DFT results

At the PBEsol level, Nb2Ta4C3 (P3m1) shows a density of states within about 0.2 eV of the Fermi level of 0.256 states/eV per atom, a shear modulus (Hill average) of 137.1 GPa, a Young's modulus (Hill average) of 349.7 GPa, an elastic constant C11 of 475.3 GPa, an elastic constant C12 of 161.7 GPa and an elastic constant C13 of 141.5 GPa. At the r2SCAN level, NbTiZnIn (P4mm) (on the lattice of HfTiZnIn) shows a density of states within about 0.2 eV of the Fermi level of 0.657 states/eV per atom, a mean Fermi velocity of 3.088 10⁵ m/s, a Drude plasma energy (mean over directions) of 3.538 eV, a Drude plasma energy (in the basal plane) of 4.175 eV, a resistivity times mean free path, ρλ (mean over directions) of 16.88 10⁻¹⁶ Ω m² and a resistivity times mean free path, ρλ (in the basal plane) of 12.37 10⁻¹⁶ Ω m². At the LDA level, 1T-NbSe2 (P-3m1) (+1.5% uniaxial strain along [1-100], other dimensions held) shows a density of states within about 0.2 eV of the Fermi level of 0.545 states/eV per atom, a mean Fermi velocity of 5.105 10⁵ m/s, an energy relative to the unstrained cell of 1.944 meV/atom and a uniaxial stress, positive in tension of 2.191 GPa. At the SCAN+rVV10 level, L12 Ru3Nb (Pm-3m) (-1% uniaxial strain along [001]) shows a density of states within about 0.2 eV of the Fermi level of 0.989 states/eV per atom, a mean Fermi velocity of 5.255 10⁵ m/s, an energy relative to the unstrained cell of 1.555 meV/atom and a uniaxial stress, positive in tension of -3.387 GPa. According to r2SCAN+rVV10, InNi4Zr (F-43m) has a density of states within about 0.2 eV of the Fermi level of 0.819 states/eV per atom. At the PBEsol level, PtPdCr6N2 (Fm-3m) shows a density of states within about 0.2 eV of the Fermi level of 1.380 states/eV per atom. At the r2SCAN level, Zn2MgSrGe2 (P-3m1) shows a density of states within about 0.2 eV of the Fermi level of 0.116 states/eV per atom, a Drude plasma energy (mean over directions) of 1.760 eV, a Drude plasma energy (in the basal plane) of 2.004 eV, a Drude plasma energy (along c) of 1.121 eV, a resistivity times mean free path, ρλ (mean over directions) of 78.92 10⁻¹⁶ Ω m² and a resistivity times mean free path, ρλ (in the basal plane) of 61.48 10⁻¹⁶ Ω m². According to N12, Sc2AlO (P63/mmc) has a density of states within about 0.2 eV of the Fermi level of 0.358 states/eV per atom. According to rVV10, P4Se3 (R-3m) has a density of states within about 0.2 eV of the Fermi level of 0.081 states/eV per atom. According to HSE06, HfTiCN (I41md) (on the lattice of HfZrCN) has a density of states within about 0.2 eV of the Fermi level of 0.253 states/eV per atom. According to rev-vdW-DF2, WTaSe2Te2 (P3m1) has a density of states within about 0.2 eV of the Fermi level of 0.516 states/eV per atom. According to LDA, ZnPb2Se2Te (P-3m1) has a density of states within about 0.2 eV of the Fermi level of 0.053 states/eV per atom. At the PBEsol level, Ni2TaMg (P4/mmm) (on the lattice of MgTaRh2) shows a density of states within about 0.2 eV of the Fermi level of 0.725 states/eV per atom and a mean Fermi velocity of 3.490 10⁵ m/s. At the HISS level, ordered Hf1.5Zr0.5BS (P3m1) shows a density of states within about 0.2 eV of the Fermi level of 0.290 states/eV per atom. According to r2SCAN, Zn2Nb3 (I4/mmm) (on the lattice of Nb3Au2) has a density of states within about 0.2 eV of the Fermi level of 0.727 states/eV per atom, a Drude plasma energy (mean over directions) of 4.082 eV, a Drude plasma energy (in the basal plane) of 4.187 eV, a Drude plasma energy (along c) of 3.864 eV, a resistivity times mean free path, ρλ (mean over directions) of 12.25 10⁻¹⁶ Ω m² and a resistivity times mean free path, ρλ (in the basal plane) of 11.79 10⁻¹⁶ Ω m². According to HSE06, Al2Zn4Ag (C2/m) (on the lattice of MgZn4Al2) (remark: doubtful) has a density of states within about 0.2 eV of the Fermi level of 0.310 states/eV per atom. At the PBEsol level, Co2TaTiGe2 (P4mm) (on the lattice of TiTaV2Ge2) shows a density of states within about 0.2 eV of the Fermi level of 0.832 states/eV per atom, a spin polarisation near the Fermi level of -18.71 % and a largest spin moment on one atom of 0.187 μB. According to mBEEF, SnInSb (P6_3mc) (+1.2% uniaxial strain along [0001]) has a density of states within about 0.2 eV of the Fermi level of 0.417 states/eV per atom. According to r2SCAN, Sc3AsS2 (Immm) has a density of states within about 0.2 eV of the Fermi level of 0.446 states/eV per atom. At the HSE03 level, Sn2Ge5Pb (R3m) shows a density of states within about 0.2 eV of the Fermi level of 0.082 states/eV per atom. At the AM05 level, C54 TiSi2 (Fddd) shows a density of states within about 0.2 eV of the Fermi level of 0.361 states/eV per atom. According to LDA (VWN), LuTaAs2 (P63/mmc) has a density of states within about 0.2 eV of the Fermi level of 0.080 states/eV per atom. According to r2SCAN, Pd2AuMg (P4/mmm) has a density of states within about 0.2 eV of the Fermi level of 0.455 states/eV per atom and a mean Fermi velocity of 5.860 10⁵ m/s. According to r2SCAN, SrPd2In (R-3m) has a density of states within about 0.2 eV of the Fermi level of 0.470 states/eV per atom, a mean Fermi velocity of 7.106 10⁵ m/s, a Drude plasma energy (mean over directions) of 6.117 eV, a Drude plasma energy (in the basal plane) of 6.945 eV, a Drude plasma energy (along c) of 3.974 eV and a resistivity times mean free path, ρλ (mean over directions) of 11.81 10⁻¹⁶ Ω m².